Calculated properties

Compound, System, Functional, Remark, Mean ICOHP of the intact back bonds to Co before the modification (surface Si bonded to 1 Br of the added atoms) [eV], Mean ICOHP of the intact back bonds to Co after the modification (surface Si bonded to 1 Br of the added atoms) [eV]
CoSi2(111) with Si–Co–Si trilayer termination and 0.9 Br atoms nm⁻² adsorbed on the initially clean surface, "periodic surface cell, 1.10 nm² in area", r2SCAN+rVV10, from a provisional projection, -2.43, -2.24